First-principles data

Task: estimate the r2SCAN+rVV10 result for a Si atom (bonded to 2 F, and to N of the surface) of intact adsorbed SiF2 on β-Si3N4(0001) with 6.0 NH2 and 6.0 NH per nm² (coverage 0.67 per nm²) (remark: at best metastable, as a reacted form is lower).
Answer: shortest Si–F bond length 1.64 Å, longest Si–F bond 1.66 Å, d(Si–N_surf) 1.97 Å and height h above the top non-H atom of the adsorbate-free slab 1.7 Å